First-principles data

CdO2Zn [No. 123]; r²SCAN+rVV10; mean atomic volume: 11.8 Å³ per atom